When BaMnAs2 [No. 63] is calculated with DFT (r2SCAN), the formation energy is -0.94 eV/atom.
We ran hybrid DFT (HSE06) on Li2HgO2 [I4/mmm] and found that its formation energy is -1.40 eV/atom.
When Sr2ZnN2 [No. 139] is calculated with hybrid DFT (HSE06), the formation energy is -0.53 eV/atom.
We ran r²SCAN+rVV10 on RbLuHf2O6 [No. 11] and found that its formation energy is -3.47 eV/atom.